{"compound": "(11-20) rhombohedral F3Na surface", "space_group": "R-3m", "system": "3.7 Å thick film", "method": "HSE12", "ionisation energy [eV]": 10.4}
{"compound": "(11-20) trigonal ordered Ga0.75Al0.25P0.25Sb0.75 surface", "space_group": "P3m1", "system": "4.2 Å thick film", "method": "r²SCAN", "ionisation energy [eV]": 5.5}
{"compound": "(010) monoclinic InLa2O6Sc surface", "space_group": "P21/c", "system": "11.3 Å thick film", "method": "r²SCAN+D3(BJ)-ATM", "ionisation energy [eV]": 5.7}
{"compound": "(010) monoclinic HfSe3Tl2 surface", "space_group": "P21/m", "system": "7.9 Å thick film", "method": "HISS", "ionisation energy [eV]": 6.1}
{"compound": "(11-20) rhombohedral KRhSe2 surface", "space_group": "R3m", "system": "7.7 Å thick film", "method": "r²SCAN", "ionisation energy [eV]": 3.8}
{"compound": "orthorhombic AlGaS3", "space_group": "Cmc21", "system": "2D form, 1-layer", "method": "PBEsol+D3", "ionisation energy [eV]": 6.7}
{"compound": "(11-20) hexagonal CSSc2 surface", "space_group": "P63/mmc", "system": "5.1 Å thick film", "method": "N12", "ionisation energy [eV]": 3.7}
{"compound": "(100) tetragonal ordered Sc0.25In0.5Al0.25N surface", "space_group": "I-4", "system": "9.6 Å thick film", "method": "MS0", "ionisation energy [eV]": 5.3}
{"compound": "(100) tetragonal AsCa2H surface", "space_group": "P4/nmm", "system": "10.9 Å thick film", "method": "r²SCAN+D3(BJ)", "ionisation energy [eV]": 3.0}
{"compound": "(100) monoclinic GaIn5Sb6 surface", "space_group": "C2", "system": "6.8 Å thick film", "method": "HISS+SOC", "ionisation energy [eV]": 5.1}
{"compound": "Rb2TeSe2", "space_group": "Cmc21", "system": "(110) surface, 6.3 Å film", "method": "HSE06", "ionisation energy [eV]": 4.2}
{"compound": "(111) cubic ordered Mg2Si0.25Sn0.75 surface", "space_group": "Pm-3m", "system": "11.5 Å thick film", "method": "HSE06", "ionisation energy [eV]": 3.5}
{"compound": "(100) orthorhombic ordered Cd0.8Hg0.2Se0.2Te0.8 surface", "space_group": "Imm2", "system": "6.8 Å thick film", "method": "PBEsol", "ionisation energy [eV]": 5.3}
{"compound": "HfPtSe6Sn", "system": "2D form", "method": "r²SCAN", "ionisation energy [eV]": 6.1}
{"compound": "K2W2O7", "space_group": "P21/c", "system": "(010) surface, 13.7 Å film", "method": "r²SCAN", "ionisation energy [eV]": 5.8}
{"compound": "Sr2PtH6", "space_group": "Cmce", "system": "(110) surface, 7.7 Å film", "method": "HSE06", "ionisation energy [eV]": 4.5}